When monoclinic CaPb$_2$PuO$_6$ (P2$_1$/c, No. 14) is calculated with r2SCAN shifted to the HSE06 gap, the RI at 589 nm (close to the ab-plane normal) is 2.24, the b-axis refractive index at 589 nm is 2.36 and the n (λ = 589 nm, E at 3° to a) is 2.40.